## NbAgS₂ [P6₃/mmc, no. 194]
DFT-r2SCAN results
Ag-site V_zz: -18.9 ×10²¹ V/m²
EFG asymmetry (Ag): 0.00
Nb-site V_zz: -4.85 ×10²¹ V/m²
EFG asymmetry (Nb): 0.00
magnitude of C_Q(Nb): 37.6 MHz
highest Nb NQR frequency: 6.26 MHz

## C₂₉H₂₈O₄ [I4̄, no. 82]
r²SCAN+rVV10 shifted to the HSE06 gap results
direct absorption onset at α = 1 μm⁻¹: 4.82 eV
calculated absorption onset relative to the band gap: 0.01 eV
direct absorption onset at α = 10 μm⁻¹: 4.98 eV
α_direct at λ = 589 nm: 0.00 per μm
ideal solar cell efficiency η (thickness L = 0.5 μm, direct absorption): 0.0 %

## Ra₂PoO₄ [I4/mmm, no. 139]
DFT-r2SCAN results
shortest Po–O bond length: 2.22 Å
shortest Ra–O bond length: 2.65 Å

## Cu₄Pt₅W [P4/mmm, no. 123]
DFT-r2SCAN results
shear modulus G: 81.5 GPa
Young's modulus: 218 GPa
Poisson ratio (ν): 0.34
volumetric mass density: 17 g/cm³
K: 225 GPa
Ranganathan–Ostoja-Starzewski anisotropy index: 1.0

## SnZnCuHf [Pmmm, no. 47]
DFT-r2SCAN results
mean atoms-in-molecules (AIM) charge on Hf: 1.36 e
mean atoms-in-molecules (AIM) charge on Cu: -0.50 e
mean atoms-in-molecules (AIM) charge on Zn: -0.31 e
mean atoms-in-molecules (AIM) charge on Sn: -0.54 e

## IrSrF₆ [P1̄, no. 2]
DFT-r2SCAN results
atomic volume: 12.9 Å³ per atom

## AuLaCaSe₃ [P2₁/m, no. 11]
DFT-HSE06 results
calculated minimum vertical gap between the valence and conduction bands: 0.56 eV
calculated fundamental gap including spin–orbit effects: 0.52 eV
calculated minimum direct band gap with spin-orbit coupling: 0.52 eV

## NaAt·2H₂O [P1̄, no. 2]
r²SCAN shifted to the HSE06 gap with spin–orbit coupling results
refractive index n (λ → ∞): 1.74
ε_∞: 3.03
real refractive index (589 nm): 1.80
birefringence in the long-wavelength limit: 0.040
Δn at 589 nm: 0.050
Abbe number V_d: 17

## ZnAuCs₂O [P2₁/m, no. 11]
r²SCAN+rVV10 results
density of states at the Fermi level with spin-orbit coupling: 0.12 per eV per atom

## RuRb₃OF₅ [I4mm, no. 107]
r²SCAN shifted to the HSE06 gap results
direct absorption onset at α = 1 μm⁻¹: 3.79 eV
calculated absorption onset relative to the band gap: 0.49 eV
direct absorption onset at α = 10 μm⁻¹: 5.88 eV
α_direct at λ = 589 nm: 0.00 per μm
ideal solar cell efficiency η (thickness L = 0.5 μm, direct absorption): 0.3 %

## La₃As₂Te [P3̄m1, no. 164]
r²SCAN+rVV10 results
C11: 118 GPa
C12: 35.7 GPa
C13: 49.9 GPa
C33: 102 GPa
C44: 54.7 GPa
C14: 21.0 GPa

## SnHg₃Te₂Cl₆ [C2/m, no. 12]
DFT-r2SCAN results
r2SCAN-calculated gap in the absence of spin-orbit effects: 2.16 eV